* low-density a-InGaZnO₄ (ρ = 4.75 g/cm³), O atom (bonded to 1 In, 1 Ga and 1 Zn at 1.81 to 2.09 Å), defect-free, melt-quenched sample 6: LAK on r²SCAN geometries (remark: such values missed their lab check; a learned potential made the glass) nuclear quadrupole coupling constant C_Q of ¹⁷O 4.17 MHz
* amorphous oxide with a metal composition of In:Ga:Zn = 5:1:6, O atom (bonded to 2 In and 2 Zn at 2.07 to 2.24 Å), defect-free, melt-quenched sample 4: r²SCAN with semicore states (remark: such values missed their lab check; a learned potential made the glass) nuclear quadrupole coupling constant C_Q of ¹⁷O -3.81 MHz
* the gas-phase dissociation YHCl2⁺ → YHCl⁺ + Cl: ωB97M-V//ωB97X-D3(BJ) (remark: not checked against measurements) E_diss at 0 K 2.24 eV
* tetragonal P42/nmc HfO₂ with Fe substituting 18.8% of the cation sites and charge-compensating vacancies on 4.69% of the O sites, fully relaxed, single Hf₂₆Fe₆O₆₁ SQS: r2SCAN meta-GGA (remark: the same calculation in r2SCAN+rVV10 missed its lab check; the tetragonal cell is distorted, and is tetragonal only on average) total energy relative to the ferroelectric orthorhombic phase (Pca21) -17.7 meV per formula unit